Calculated properties

PET-OMat-S (machine-learned potential) predicts that InAl2N3 (P-3m1, No. 164) (uniaxial strain ∥ [11-20]: +1.6%) has a V/N of 10.0 Å^3/atom.

DFT-r2SCAN predicts that KBrCl2 (R-3m) has an electron effective mass m* of 1.21 m₀.

optB88-vdW predicts that Zr3Cu4Ga2 (P-62m) has a V/N of 16.2 Å^3/atom.

DFT-HSE06 predicts that Ag2Au2Al (C2/m, No. 12) has a density of states within about 0.4 eV of the Fermi energy of 0.220 states/eV per atom.

DFT-HSE06 gives RbCrF6 (R-3, No. 148) ((0001) in-plane biaxial strain of -3.6%) a V/N of 15.6 Å^3/atom.

DFT-PBEsol predicts that Zr2TiAuN (P4/mmm) has a transverse acoustic velocity v_T in polycrystalline form of 3.079 km s⁻¹ and a Debye temperature (elastic) of 406.0 K.

DFT-HSE06 predicts that MnAu5 (P-62m, No. 189) has a transverse acoustic velocity v_T in polycrystalline form of 1.347 km s⁻¹ and a Debye temperature (elastic) of 174.9 K.

r2SCAN50 gives CsGaSe2 (C2/c) (at 1.5 GPa) a calculated smallest direct gap of 6.166 eV.

mBEEF gives SrPtCu (P-6m2) (on the lattice of SrPtZn) a density of states within about 0.2 eV of the Fermi energy of 0.355 states/eV per atom and a mean magnitude of the group velocity on the Fermi surface of 7.117 10⁵ m/s.

DFT-HSE06 gives Sr3BN3 (P4/mmm) (remark: doubtful) a directional harmonic mean hole mass ⟨1/m_h*⟩⁻¹ of 0.580 m₀.

GLLB-SC predicts that BaSn2Te3 (P-3m1, No. 164) has a directional harmonic mean hole mass ⟨1/m_h*⟩⁻¹ of 0.239 m₀.

DFT-r2SCAN gives PdTe5 (P2/m, No. 10) a lattice constant a of 5.198 Å, a unit-cell edge length b of 4.160 Å, a unit cell dimension c of 8.209 Å, a mass density of 6.963 g/cc, an average distance from each atom to its closest neighbor of 2.787 Å and an interaxial angle β in the conventional cell of 90.02 degrees.

PET-OMat-S (machine-learned potential) gives MoSi2C3 (P3m1, No. 156) (remark: without LO-TO splitting) a highest phonon wavenumber at q = 0 (without LO–TO splitting) of 772 cm-1.

DFT-r2SCAN predicts that Pb2Be4S3Se3 (P3m1, No. 156) has a density of states within about 0.4 eV of the Fermi energy of 0.205 states/eV per atom.

DFT-PBEsol predicts that Be2Zn2TeSe3 (C2, No. 5) has a directional harmonic mean hole mass ⟨1/m_h*⟩⁻¹ of 0.294 m₀, a Hill-averaged shear modulus G_H of 36.95 GPa, a Young's modulus (Voigt–Reuss–Hill average) of 93.61 GPa, a Γ-point frequency of the computational cell's topmost phonon branch of 507.9 cm-1, an excess enthalpy over a mechanical mixture of I-42d BeZnTe2 and I-42d BeZnSe2 of 17.33 meV atom⁻¹ and a Poisson's ratio from the Hill-averaged bulk and shear moduli of 0.267.

PET-OMAD-S (machine-learned potential) predicts that BeZn3S2Se2 (R3m) has an elastic constant C44 of 30.83 GPa, a Poisson's ratio from the Hill-averaged bulk and shear moduli of 0.291, a longitudinal wave speed c_L in a polycrystal of 5.090 km s⁻¹, a transverse acoustic velocity v_T in polycrystalline form of 2.761 km s⁻¹ and a Debye temperature (elastic) of 341.4 K.